According to the study of a defect (r2SCAN, against HSE06's band edges, with one trapped carrier's self-interaction removed), Ca on Al's site in InAlP2 [I-42d] has a formation energy of the defect with the Fermi level at mid-gap, under growth conditions that favour it of 2.02 eV.

According to the study of a defect (r2SCAN, against HSE06's band edges), the H interstitial in Ga8CuLi7Te16 [P-4, #81] has a formation energy of the defect with the Fermi level at mid-gap, under growth conditions that favour it of 1.85 eV.

According to the study of a defect (r2SCAN, against HSE06's band edges), the F interstitial in Al2Si2O7 [C2/c, #15] has a formation energy of the defect with the Fermi level at mid-gap, under growth conditions that favour it of 1.61 eV and a mid-gap formation enthalpy ΔH_f of the F interstitial (Δμ_F = 0 relative to the element) of -1.54 eV.

According to the study of a defect (r2SCAN, against HSE06's band edges), a Ca-for-Pr substitution in IrPrH6 [R-3m, #166] has a formation energy of the defect with the Fermi level at mid-gap, under growth conditions that favour it of 1.55 eV.

At the the study of a defect (r2SCAN, against HSE06's band edges) level, a N-for-O substitution in Al2MgO4 [Cmcm, #63] shows a formation energy of the defect with the Fermi level at mid-gap, under growth conditions that favour it of 0.70 eV.

At the the study of a defect (r2SCAN+rVV10, against HSE06's band edges) level, the H interstitial in ordered Ge0.125Si0.875C [P3m1, #156] shows a formation energy of the defect with the Fermi level at mid-gap, under growth conditions that favour it of 3.03 eV and a H⁺ interstitial formation energy at the valence band edge of 1.60 eV.

At the the study of a defect (r2SCAN+rVV10, against HSE06's band edges, with one trapped carrier's self-interaction removed) level, a Se-for-Br substitution in MgLiTeBr [Pca21, #29] shows a formation energy of the defect with the Fermi level at mid-gap, under growth conditions that favour it of 0.28 eV.

At the the study of a defect (r2SCAN+rVV10, against HSE06's band edges) level, the Ag self-interstitial in WAgS2I [P2/c, #13] shows a formation energy of the defect with the Fermi level at mid-gap, under growth conditions that favour it of 0.83 eV and an energy to form the interstitial from its elemental reservoir at a mid-gap Fermi level of 0.83 eV.

At the the study of a defect (r2SCAN, against HSE06's band edges) level, O vacancy in La2GaAlO6 [R-3] shows a formation energy of the defect with the Fermi level at mid-gap, under growth conditions that favour it of 1.26 eV.

According to the study of a defect (r2SCAN, against HSE06's band edges), B on Ge's site in BaGeN2 [Cmce] has a formation energy of the defect with the Fermi level at mid-gap, under growth conditions that favour it of 1.94 eV.

At the the study of a defect (r2SCAN, against HSE06's band edges, with one trapped carrier's self-interaction removed) level, a Mg-for-Sc substitution in ScAgCl4 [Cmmm, #65] shows a formation energy of the defect with the Fermi level at mid-gap, under growth conditions that favour it of -0.07 eV.

According to the study of a defect (r2SCAN, against HSE06's band edges), the H interstitial in Y6Ge2SiS14 [P3, #143] has a formation energy of the defect with the Fermi level at mid-gap, under growth conditions that favour it of 1.38 eV.

At the the study of a defect (r2SCAN, against HSE06's band edges) level, interstitial H in AlSiCN [P3m1] shows a formation energy of the defect with the Fermi level at mid-gap, under growth conditions that favour it of 2.24 eV.

According to the study of a defect (r2SCAN+rVV10, against HSE06's band edges), interstitial H in Pb2SeI2 [R-3m] has a formation energy of the defect with the Fermi level at mid-gap, under growth conditions that favour it of 1.68 eV.

According to the study of a defect (r2SCAN, against HSE06's band edges, with one trapped carrier's self-interaction removed), a Li-for-Mg substitution in AlZn6Mg8CuTe16 [I-42m, #121] has a formation energy of the defect with the Fermi level at mid-gap, under growth conditions that favour it of 0.01 eV.

According to the study of a defect (r2SCAN+rVV10, against HSE06's band edges), the H interstitial in tetradymite (Bi2Te2S) has a formation energy of the defect with the Fermi level at mid-gap, under growth conditions that favour it of 1.39 eV.